| crystal | space group | system | theory | remark | result |
|---|---|---|---|---|---|
| amorphous phase of In-Ga-Zn-O with 5:1:3 cation stoichiometry | - | Zn atom (bonded to 4 O; to 5 O without the defect; 3.11 Å from the defect) at interstitial H (charge -1; as H on metal; nearest metals Zn at 1.7 Å, In at 1.8 Å, Zn at 2.6 Å, Zn at 3.1 Å and Ga at 3.2 Å) | r2SCAN meta-GGA | such values missed their lab check; a learned potential made the glass; usually not the lowest form at this charge | electric quadrupole interaction constant C_Q(⁶⁷Zn) -18.1 MHz; asymmetry η_Q of the quadrupole coupling tensor 0.27 |
| Mo | Im-3m | randomly placed interstitial B atoms, N_defects/N_sites = 6.0/100 | GGA-PBEsol | - | typical B–B nearest-neighbor distance 3.88 Å; typical distance d(B–Mo) to the closest Mo atom 2.00 Å; typical Mo–Mo nearest-neighbor distance 2.64 Å |
| fluorinated ZnO(10-10) in the wurtzite structure, 11.9×10¹⁴ F/cm² | - | ligand transfer F* + GeCl4 → Cl* + GeFCl3, which hands Cl to a top Zn atom (originally bonded to 4 F and 1 O), 1.34 nm² slab cell | transition-state theory on rev-vdW-DF2//r2SCAN+rVV10 | r2SCAN+rVV10 missed its lab check on barriers; the surface is metastable, as it has a lower form | common logarithm of the reaction frequency per free site in s⁻¹ at 150 °C, gas supplied at 1 Torr -1.1; common logarithm of the reaction frequency per free site in s⁻¹ at 250 °C, gas supplied at 1 Torr -0.7; common logarithm of the reaction frequency per free site in s⁻¹ at 350 °C, gas supplied at 1 Torr -0.4; log10(k/s⁻¹) from the adsorbed state at 150 °C 6.0; log10(k/s⁻¹) from the adsorbed state at 250 °C 7.1; log10(k/s⁻¹) from the adsorbed state at 350 °C 7.9 |
| C in place of one Si atom 1.9 Å below the Si-terminated PtSi(011) surface | - | axes b < a < c, C relaxes off the site | rev-vdW-DF2 | this method missed its lab check on pure metals | ΔE for host + CH4(g) → host with C in place of one Si + 2 H2(g) + Si(s) 4.66 eV; segregation energy E_seg with respect to the same type of site at a depth of 5.1 Å (negative if this site is favoured) -0.29 eV |
| aqueous-phase Sn–O bond scission via O-attack of NH2OH on the SnO2 model cluster Sn(OH)3-OSn(OH)3 | - | 3 additional explicit waters, etchant concentration 1 mol L⁻¹, via initial coordination of the entering ligand to the metal, not the lowest route located | LC-ωPBE-D3(BJ)/SMD//B3LYP-D4 | this method missed its lab check; the metal has fewer neighbors than in many solids, so may react far more easily than its film; the metal may hold too few waters; ωB97M-V's barriers on metals are below measured ones; forms with a further bridge, which can be much lower, were left out | Gibbs free energy of activation ΔG‡ at 25 °C for the greatest climb from the reactants or any previously reached minimum 65.3 kJ mol⁻¹ |
| TiC | Fm-3m | silver diffusion by exchange with a vacancy, C-site substitutional–vacancy pair, vacancy also on the C site | r2SCAN meta-GGA | this method missed its lab check | extrinsic diffusion activation energy (fixed vacancy concentration) 3.00 eV |
| solid Ga2(OtBu)6 | - | molecular crystal, space group P-1, 1 formula unit per primitive cell, hypothetical packing copied from the In analogue, an ordered model of a disordered crystal | rev-vdW-DF2 | - | d_avg(Ga–O) 1.876 Å; shortest H···H contact between neighboring molecules 2.27 Å; shortest intermolecular carbon–hydrogen contact distance 2.89 Å; shortest C···C contact between neighboring molecules 3.75 Å |
| SiH3OCH3* on Si-terminated TaSi2(10-12) | - | - | RPBE//rev-vdW-DF2 | the same calculation in rev-vdW-DF2 missed its lab check | adsorption energy E_ads (negative = bound) -0.22 eV; formation energy referenced to gas-phase CH4, H2O, SiH4 and H2 0.56 eV |
| amorphous SiO2 with 4.1 OH per nm² | - | etch step (*O)3Si(OH) + COF2(g) → (*O)3SiF + COF(OH)(g) (COF2 replacing OH), at a site where one Si atom starts bonded to O at 1.59, O at 1.61, O at 1.64, O at 1.65 Å, 1.45 nm² cell | transition-state theory on RPBE//r2SCAN+rVV10 | r2SCAN+rVV10 missed its lab check on barriers; one patch of a glass that a learned potential made; one site of one small amorphous model; the surface is metastable, as it has a lower form | common logarithm of the reaction frequency per free site in s⁻¹ at 25 °C, gas supplied at 1 Torr -27.7; common logarithm of the reaction frequency per free site in s⁻¹ at 250 °C, gas supplied at 1 Torr -15.8; common logarithm of the reaction frequency per free site in s⁻¹ at 600 °C, gas supplied at 1 Torr -9.3 |
| HfF5(OH)²⁻ ion in water solution | - | octahedral, S = 0 | B3LYP-D4/C-PCM with 12 explicit outer waters | - | mean Hf–F bond distance 2.049 Å; average Hf–O distance to the hydroxo ligands 2.048 Å; number of solute–outer water hydrogen bonds with the solute as donor 1; count of accepted hydrogen bonds from outer-sphere water 9 |
| CH3CNCH3* → CH3CNCH2* + H* on Al/Ir-terminated IrAl(110) | - | - | RPBE//rev-vdW-DF2 | a stray imaginary mode, so a lower structure may lie near | forward barrier E_a,fwd, referenced to the adsorbed reactant 1.19 eV |
| a-InGaZnO4 obtained at a quenching rate of 3 K ps⁻¹ | - | O atom (bonded to 2 In and 1 Ga at 1.81 to 2.20 Å), defect-free quenched configuration #4 | r2SCAN with semicore states | such values missed their lab check; a learned potential made the glass | C_Q (e²qQ/h) of ¹⁷O 3.60 MHz |
| H/Ru(0001) adlayer system with atomic H | - | slab cell with a surface area of 1.02 nm² | optB88-vdW//rev-vdW-DF2 | - | E_f per adsorbate at 15.7 nm⁻² (average, referenced to H2(g)) -0.49 eV; E_f per adsorbate at 17.7 nm⁻² (average, referenced to H2(g)) -0.41 eV; E_f per adsorbate at 21.6 nm⁻² (average, referenced to H2(g)) -0.29 eV; E_f per adsorbate at 23.6 nm⁻² (average, referenced to H2(g)) -0.24 eV |
| amorphous In-Ga-Zn oxide (In:Ga:Zn = 5:1:6) | - | O atom (of a hydroxyl; neighbours Zn at 2.01 Å (which has 4 O), In at 2.17 Å (5 O), Zn at 2.32 Å (5 O); H at 0.990 Å; 0.99 Å from the defect) at interstitial H (charge +1; as a hydroxyl; nearest metals Zn at 2.4 Å, Zn at 2.4 Å, In at 2.5 Å, Zn at 2.8 Å and In at 2.9 Å) | LAK on r2SCAN geometries | such values missed their lab check; a learned potential made the glass | C_Q (e²qQ/h) of ¹⁷O -4.38 MHz; asymmetry η_Q of the quadrupole coupling tensor 0.43 |
| coherent epitaxial Zn film on Pd(110) | - | 1 ML coverage | r2SCAN+rVV10 | the program warned about an electronic state; the slab's magnetism may be an artefact | surface work function 4.31 eV; nearest-neighbor distance from the first layer to substrate Pd 2.51 Å; atoms-in-molecules (AIM) charge per atom of the first layer 0.39 e; unsigned Hirshfeld spin moment per atom in the outermost layer 0.01 μB |
| amorphous phase of In-Ga-Zn-O with 2:1:2 cation stoichiometry | - | Zn atom (bonded to 4 O; 3.98 Å from the defect) at an O vacancy (charge 0; the missing O was bonded to 3 In and 1 Ga; nearest metals Ga at 1.6 Å, In at 1.9 Å, In at 2.4 Å, In at 2.4 Å and Ga at 3.5 Å) | LAK on r2SCAN geometries | such values missed their lab check; a learned potential made the glass | electric quadrupole interaction constant C_Q(⁶⁷Zn) 25.4 MHz |
| amorphous phase of In-Ga-Zn-O with 1:1:2 cation stoichiometry | - | O atom (of those within 4 Å) whose 1s level changes most at an O vacancy (charge +2) | r2SCAN with half a core hole | such values missed their lab check; a learned potential made the glass; some sites aren't minima in HSE06; most sites include a lasting rearrangement of the glass | mean O K-edge XAS centroid shift over 16 sites, relative to the same atom in the defect-free structure -0.08 eV; O K-edge XANES centroid shift vs. the same atom without the defect (min of 16 sites) -0.27 eV; shift in the center of gravity of the O K-edge absorption spectrum relative to the same atom in the defect-free structure, highest value among 16 sites 0.22 eV; O K-edge XAS centroid shift std. dev. (1σ, 16 sites) 0.17 eV |
| TiO2 in the anatase structure with 1 interstitial Be accompanying 1 Be-for-Ti substitution per 8 formula units | - | space group P1, fully optimized lattice, most stable atomic arrangement found, axes referred to ideal anatase with a ≤ b | r2SCAN+rVV10 | not checked against measurements; the cell is polar, so this may be a frozen ferroelectric's response; includes local shifts around the defects | P_ion (formal charges) 19.0 μC cm⁻² |
| freestanding Hf0.5Zr0.5O2 membrane with (101) faces and 8 cation layers, derived from the polar oIII polymorph (Pca2_1) | - | spontaneous polarization along c, Hf/Zr/Hf/Zr plane sequence, top and bottom surfaces each with 1 H2O added per 37 Å² | r2SCAN+rVV10 | not checked against measurements; it may have no barrier to the lower form; only metastable | cation layer 1–2 spacing change vs. bulk (layer 1 at the positive polar face) -17.2 %; cation layer 2–3 spacing change vs. bulk (layer 1 at the positive polar face) 7.1 %; cation layer 3–4 spacing change vs. bulk (layer 1 at the positive polar face) -1.6 %; cation layer 4–5 spacing change vs. bulk (layer 1 at the positive polar face) 2.1 %; cation layer 5–6 spacing change vs. bulk (layer 1 at the positive polar face) 1.1 %; cation layer 6–7 spacing change vs. bulk (layer 1 at the positive polar face) 4.7 % |
| N/IrSi(011) (Si-terminated surface) | - | axes b < a < c, 1.3 N atoms/nm², most stable site | rev-vdW-DF2 | this method missed its lab check on pure metals | N chemisorption energy (gas ref. NH3 − 3/2 H2, exothermic negative) 1.46 eV |
| gas-phase reaction GaH3 + H2S → GaH2(SH) + H2 | - | - | CCSD(T)//PBE0-D3(BJ) | not checked against measurements | enthalpy of reaction at 298 K -86.6 kJ mol⁻¹ |
| cleavage of the Si–N bond of the silicon nitride cluster model Si(NHSiH3)2(OH)-NHSiH3 by H3PO4 in aqueous solution | - | extra explicit waters: 3, etchant: 1 M, mechanism: associative, path: alternative to the lowest found | ωB97M-V/C-PCM//B3LYP-D4 | this method missed its lab check; ωB97M-V's Si-N barriers are far below those from measured etch rates | Gibbs free energy of activation ΔG‡ at 25 °C for the greatest climb from the reactants or any previously reached minimum 54.0 kJ mol⁻¹ |
| pristine rhodium (111) substrate | - | S atom (bonded to O and 2 Cl, and to Rh of the surface) of intact adsorbed SOCl2, coverage 1.01 × 10¹⁴ cm⁻² | PBEsol ΔSCF on r2SCAN+rVV10 geometries | not checked against measurements; at best metastable, as a reacted form is lower | S 2p3/2 core-electron binding energy shift (ΔCEBE) relative to S attached to O and 2 Cl in an isolated SOCl2 molecule, after adding the adsorbate-free slab's work function -3.62 eV |
| SiHOCH3(ads) → SiOCH3(ads) + H(ads) on Si-terminated NbSi2(10-12) | - | - | optB88-vdW//rev-vdW-DF2 | the same calculation in rev-vdW-DF2 missed its lab check; the surface itself rearranges | forward barrier E_a,fwd, referenced to the adsorbed reactant 0.19 eV |